First-principles data

Sc2CS (R-3m, No. 166) was studied in DFT-r2SCAN, where its theoretical E_gap equals 0.00 eV.
Within HSEsol, AgAlSe2 (P-4m2) (+3% biaxial strain in the (001) plane, other dimensions held) is found to have a theoretical E_gap of 1.50 eV. Measurements on unstrained AgAlSe2 (chalcopyrite, I-42d) find a band gap of 2.55 eV.